Simulation summary

K3Rb2AuO2Te in P-4m2
functional: DFT-PBEsol
formation energy per atom: -1.05 eV atom⁻¹

AuLiSr2P2 in Pmm2
functional: PET-MAD-S 1.6 (machine-learned potential)
remark: without LO-TO splitting
highest optical phonon frequency at Γ: 439 cm⁻¹